α-cristobalite SiO$_2$(101) surface with 4.9 single silanol groups per nm², band of the bend of OH bonded to Hf and Si (one mode per cell) at the reacting site after the step O-HfCl3* + HCOOH → O-HfCl2(O2CH)* + HCl (earlier: HfCl4 binds at O-H and loses Cl as HCl), 1.6 nm² cell by DFT (PBEsol) (remark: such values missed their lab check in r2SCAN+rVV10; another conformer than in r2SCAN+rVV10; the product may have lower forms) → ω$_{harm}$ 1152 cm⁻¹